bilayer van der Waals heterostructure of SnSe₂ on HfSe₂ with parallel AbC AbC stacking, sites lettered from the bottom, anions in capitals, strained to a common lattice / DFT-LDA (remark: not checked against measurements) / interlayer gap Δz between the interfacial atomic planes: 2.860 angstrom / electrostatic potential step Δφ across the slab (vacuum above minus below): -67.7 mV / rigid-layer shear mode frequency: 16.2 cm⁻¹ / interlayer breathing mode of rigid layers: 30.7 cm⁻¹
shorted metal-ferroelectric-metal structure of Pca2_1 Hf₀.₅Zr₀.₅O₂(001) with Mo(110) as top and bottom electrodes, 8 cation planes thick, ordered alloy, bcc Mo strained to fit the film, abrupt single-domain model, polarization counted from cubic fluorite, with 1/2 O added and 1/2 H added for each outermost cation at its top interface / PBEsol on r2SCAN+rVV10 geometries (remark: not checked against measurements; such voltages were far off in lab checks, mostly with the wrong sign) / internal bias voltage at zero displacement field (top minus bottom electron barrier height): 0.13 V
clean gold (111) surface, ordered monolayer of the thiol C18H38S (R-SH → RS* + ½ H2, R = octadecyl), 4.58 molecules per nm², 1 per cell / r2SCAN+rVV10 on rev-vdW-DF2 geometries (remark: this kind of calculation missed its lab check; without the metal adatoms that real thiolates bind; such changes were mostly too negative; without the herringbone reconstruction) / coating-induced work function change: -1.34 eV
Si(100)-(2×1), with one OH and one H on each dimer, and every OH on the same side of the row, C atom (in C7H6O; bonded to H, O and C, and to Si of the surface) of reacted benzaldehyde (inserted into a surface Si-Si bond), coverage 0.85 per nm² / HSE06 ΔSCF on r2SCAN+rVV10 geometries (remark: its lab check passed, but had no case like this; other products may be lower) / C 1s core-level binding energy (CLBE, from the surface's pre-adsorption vacuum level, aligned to one measured peak): 290.25 eV
hydroxylated α-Al₂O₃ substrate, (0001) face, bridging OH site density 15.3 nm⁻², reaction O-H* + O-AlMeCl* → (O)2AlCl* + CH4 (later ligand exchange; following O-H* + AlMe2Cl → O-AlMeCl* + CH4; the grafted Al is bonded to one O and two OH of the surface), 1.37 nm² cell / transition-state theory on r2SCAN+rVV10 (remark: this method missed its lab check on barriers) / log10(k/s⁻¹) at 100 °C: 6.7 / log10(k/s⁻¹) at 200 °C: 8.0 / log10(k/s⁻¹) at 300 °C: 8.8 / log10(k/s⁻¹) at 400 °C: 9.4
Rh/Rh(111), single adatom at an A-type step with alternating Rh and Ru edge atoms / transition-state theory on PBEsol (remark: the same calculation in r2SCAN+rVV10 missed its lab check on barriers; the added element's arrangement is assumed; the prefactor is assumed, and may be tenfold off) / Γ_ex per path for step descent at 25 °C: 130000 s⁻¹ / Γ_ex per path for step descent at 100 °C: 3.9e+06 s⁻¹ / Γ_ex per path for step descent at 250 °C: 1.8e+08 s⁻¹ / Γ_ex per path for step descent at 400 °C: 1.5e+09 s⁻¹
cubic nickel monoaluminide (NiAl) [Pm3̄m], Sb_Ni defect / RPBE (remark: not checked against measurements; may not be converged with the cell's size) / formation energy above that of the most favorable Sb site, at the Ni-rich extreme where the formation energy of a native defect falls to zero: 2.78 eV / formation energy above that of the most favorable Sb site, at the Al-rich extreme where the formation energy of a native defect falls to zero: 0.97 eV / formation energy above that of the most favorable Sb site, for chemical potentials at the middle of their allowed range: 1.88 eV
reaction acac* → CH3C(O)CHC(CH2)O* + H* on Si-terminated CoSi2(111), acac: acetylacetonate / optB88-vdW//rev-vdW-DF2 (remark: not checked against measurements) / ΔE of reaction with adsorbates at infinite separation: -0.32 eV
gas-phase reaction MoCl4(NMe2) → MoCl3(NMe2) + Cl / a collision-limit estimate on r2SCAN-D4//PBE0-D3(BJ) (remark: not checked against measurements) / upper bound on log10(k∞/s⁻¹) at 200 °C: -11.1 / upper bound on log10(k∞/s⁻¹) at 300 °C: -6.2 / upper bound on log10(k∞/s⁻¹) at 400 °C: -2.8
bare RuAl(110), C atom (in C4H11NSi; bonded to 3 H and C; C-C 1.51 Å) of reacted SiH3(NEt2) (split into C4H11NSi (on Al and Ru) and 2 × H (on Ru)), coverage 1.00 per nm² / RPBE ΔSCF on r2SCAN+rVV10 geometries (remark: not checked against measurements; other products may be lower) / core-level C 1s binding-energy shift (relative to C bonded to 3 H and C in gaseous SiH3(NEt2), after adding the adsorbate-free surface's work function): -1.31 eV
trisilylamine adsorbed on bare Si0.5Ge0.5(100), with buckled dimers (p(2×2)), coverage 0.82 per nm², intact / r2SCAN+rVV10 (remark: one random arrangement of the alloy; at best metastable, as a reacted form is lower in r2SCAN+rVV10) / shortest bond from adsorbate N to surface Si: 1.97 angstrom / largest Δr(Si–N) upon adsorption: 0.107 angstrom / largest Δr(Si–H) upon adsorption: -0.015 angstrom
tetragonal (P42/nmc) HfO2 with Si on 6.25% of the cation sites, clamped to the polar phase's (001) plane at +1% biaxial strain, in its own lowest orientation, one quasi-random Hf30Si2O64 cell / r2SCAN+rVV10 (remark: this method missed its lab check; the tetragonal cell is distorted, and is tetragonal only on average) / average clamped static dielectric constant: 24.6 / strain-clamped static relative permittivity normal to the film, fourfold axis perpendicular to the film normal: 27.7 / smallest principal component of the clamped static dielectric tensor: 18.1 / intermediate principal low-frequency dielectric constant at constant strain, ionic plus electronic: 26.3 / maximum principal static dielectric constant, strain-clamped: 29.4
amorphous AlN, reaction Al-N + HCl → Al-Cl + H-N of one molecule with one Al-N bond, at one 1.86 Å bond picked for a low transition state and for a low product, with the attacked Al bonded to 4 N, and the leaving N to 4 Al at angles of 86°, 107° and 162° to the bond, in the product / r2SCAN+rVV10 (remark: a learned potential made the glass; other bonds change too; the molecule falls apart with no barrier; the attacked bond doesn't fully break) / q_Bader(attacked Al): 2.40 e / atoms-in-molecules (AIM) net charge of the leaving nitrogen: -2.16 e / Bader charge on the Cl atom of the molecule: -0.93 e / Bader effective charge of the H atom that undergoes transfer: 0.45 e
tetragonal tantalum (Ta) [P4₂/mnm], interstitial Cu (Cuᵢ) diffusion / RPBE on r2SCAN geometries (remark: not checked against measurements; activation energies built on it missed their lab check) / E_m along [001]: 0.83 eV / E_m (3D): 0.98 eV
α-cristobalite SiO₂ (101) with silanol number α_OH = 4.9 nm⁻² (single silanols), C atom (in C6H15HfO3; bonded to 3 H and C; one of 4 alike) of the adsorbed product of the step O-Hf(OiPr)3* + H2O → O-Hf(OH)(OiPr)2* + iPrOH (earlier: Hf(OiPr)4 monomer binds at O-H and loses OiPr as iPrOH), coverage 0.61 per nm² / r2SCAN+rVV10 (remark: the product may have lower forms) / carbon–hydrogen bond length: 1.09 angstrom / C–C bond length: 1.52 angstrom / height along the surface normal, measured from the adsorbate-free slab's topmost heavy atom: 1.4 angstrom
Cl-substituted anatase TiO₂(101), with 2.6 O/nm² of the initially bare surface replaced by 2 Cl per O, 1.16 nm² cell / HSE06//r2SCAN+rVV10 / shift of the vacuum level from the unmodified surface, relative to the potential deep in the slab: 1.05 eV